Computed values

We ran PBEsol on ordered Ge0.25Si0.75O2 in P3m1, #156 and found that its effective mass of electrons is 0.58 m0.
When Bi2Se in P-3m1, #164 (+1% biaxial strain in the (10-10) plane) is calculated with PET-MAD-S 1.6 (machine-learned potential), the cell volume per atom is 32.1 Å^3/atom.